With r2SCAN+rVV10, we obtain for YTi$_6$Cl$_{16}$ [Pnnm] (remark: the magnetic order is undecided) a net magnetic moment μ of 0.04 μB per atom.

With HSE06, we obtain for K$_2$ZnO$_2$ [Ibam] a net magnetic moment μ of 0.00 μB per atom.

With r2SCAN+rVV10, we obtain for Ra2BiI [I41/amd] a net magnetic moment μ of 0.00 μB per atom.

Calculations on LiGdS$_2$ [R$\bar{3}$m] with PBE yield a net magnetic moment μ of 0.00 μB per atom.